r2SCAN+rVV10 run on Si40O70 model of amorphous SiOₓ with x = 1.75, reaction Si-Si + HCl → Si-Cl + H-Si of one molecule with one Si-Si bond, one typical bond, r = 2.29 Å, attacked Si with CN_O = 3 and CN_Si = 1, leaving Si with CN_O = 3 and CN_Si = 1, leaving-atom angles to the bond 108°/109°/111° (remark: the glass is a bond-switching model; other bonds change too) finished: ZPE correction to the barrier measured from the separated reactants (free gas and empty glass) = 0.06 eV
r2SCAN+rVV10 run on non-crystalline GeSe, reaction Ge-Ge + CH3OH → Ge-OCH3 + H-Ge of one molecule with one Ge-Ge bond, at one 2.55 Å bond selected for low transition-state energy, attacked Ge coordinated by 1 Se and 3 Ge, leaving Ge by 3 Se and 1 Ge, its other bonds at 110°, 110° and 127° to the breaking bond (remark: a learned potential made the glass; other bonds change too; the highest of 2 saddles; a higher saddle may lie on the way) finished: ZPE correction to the barrier measured from the separated reactants (free gas and empty glass) = -0.09 eV
r2SCAN+rVV10 run on hydroxylated rutile SnO2 (110) surface with terminal and bridging OH densities of 4.7 and 4.7 nm⁻² respectively, reaction O-H* + SnMe(NMe2)3 → O-Sn(NMe2)3* + CH4 (first ligand exchange), lateral cell area of 1.29 nm² (remark: sensitive to the slab's thickness) finished: zero-point correction to ETS, with the separated reactants as the zero of energy = -0.12 eV
r2SCAN+rVV10 run on hydrogenated amorphous silicon-carbon alloy (a-SiC:H) with 42 at.% H (model composition Si40C44H60), reaction Si-CH3 + HBr → Si-Br + CH4 of one molecule with one Si-CH3 bond, at one 1.89 Å bond picked as typical, with the attacked Si bonded to 3 C and 1 Si, and the leaving C to 3 H and 1 Si at angles of 107°, 107° and 119° to the bond (remark: the glass is a bond-switching model; the highest of 2 saddles; rough, as the saddle's unstable mode wasn't resolved) finished: ZPE correction to the barrier measured from the separated reactants (free gas and empty glass) = 0.15 eV